DFT results

Formula; Case; Method; Remark; Hole conductivity effective mass [m0]; Drude plasma frequency [eV]
F-43m phase of AlSb with Zn-for-Al substitution at 6.25% of the Al positions (doping level 1.1×10²¹ cm⁻³); ordered neutral dopants, r2SCAN+rVV10 lattice parameters of the pristine host, spin-orbit coupling neglected; LAK on r²SCAN geometries; the same calculation in HSE06 missed its lab check; 0.441; 1.83
F-43m phase of AlAs with Mg-for-Al substitution at 6.25% of the Al positions (doping level 1.4×10²¹ cm⁻³); periodic neutral impurities, r2SCAN lattice of the undoped host, spin-orbit coupling neglected; HSE06 on r²SCAN geometries; this method missed its lab check; 0.588; 1.79
F-43m phase of ZnTe with Sb-for-Te substitution at 6.25% of the Te positions (doping level 1.1×10²¹ cm⁻³); ordered neutral dopants, r2SCAN+rVV10 lattice parameters of the pristine host, spin-orbit coupling neglected; LAK on r²SCAN geometries; "the same calculation in HSE06 missed its lab check; the mass is rough, as the band is strongly mixed"; 0.536; 1.69
heavily zinc-doped InAlP₂ (P-4m2) with 12.5% aluminum-site substitution (1.4×10²¹ cm⁻³); ordered alloy, neutral dopants in a periodic supercell, undoped r2SCAN lattice parameters, without SOC; r2SCAN; the same calculation in HSE06 missed its lab check; 0.674; 1.67
F-43m phase of BP with Si-for-P substitution at 3.12% of the P positions (doping level 1.3×10²¹ cm⁻³); periodic neutral impurities, r2SCAN lattice of the undoped host, spin-orbit coupling neglected; r2SCAN; the same calculation in HSE06 missed its lab check; 0.429; 2.07
InAlP2 (P-4m2) with Cd on 3.12% of the Al sites (3.4×10²⁰ cm⁻³); ordered alloy, periodic array of neutral dopants, at the undoped r2SCAN lattice, no spin-orbit coupling; TASK on r²SCAN geometries; the same calculation in HSE06 missed its lab check; 0.615; 0.873
Si3Ge (P-4m2) with Zn on 6.25% of the Ge sites (7.5×10²⁰ cm⁻³); ordered alloy, periodic array of neutral dopants, at the undoped r2SCAN lattice, no spin-orbit coupling; r2SCAN; "the same calculation in HSE06 missed its lab check; the band is ill-defined at some k-points"; 0.400; 2.28
F-43m SiGe containing 7.3×10²⁰ cm⁻³ of Zn_Ge defects (3.12% of Ge sites); ordered alloy, neutral dopants in a periodic supercell, undoped r2SCAN lattice parameters, without SOC; r2SCAN; "the same calculation in HSE06 missed its lab check; the band is ill-defined at some k-points"; 0.360; 2.37